Task: estimate the r2SCAN+U+rVV10 result for CsCo₂SbBr₈ in R3̄, no. 148.
Answer: EFG V_zz (Cs) 3.71 ×10²¹ V/m², EFG asymmetry parameter η at the Cs site 0.00, magnitude of e²qQ/h at the Cs site 0.308 MHz, max. NQR freq. (Cs) 0.066 MHz, EFG V_zz (Co) 0.96 ×10²¹ V/m² and EFG asymmetry parameter η at the Co site 0.00